- rutile GeO2 (P42/mnm), Hg on Ge's site, charge -2, atom: Ge with 6 O at 1.80 to 1.94 Å, 2.9 Å from the defect: PBEsol ΔSCF on r2SCAN geometries (remark: such values missed their lab check) ΔEB(Ge 2p) relative to the perfect crystal -0.92 eV
- diamond-cubic Ge (Fd-3m), Bi on Ge's site next to P on Ge's site, at the measured lattice, charge 0, atom: Ge with 1 P at 2.36 Å and 3 Ge at 2.45 to 2.47 Å, 2.4 Å from the defect: HSE06 ΔSCF on r2SCAN geometries (remark: such values missed their lab check; one k-point can split like atoms by about 0.3 eV) ΔEB(Ge 2p) relative to the perfect crystal 0.14 eV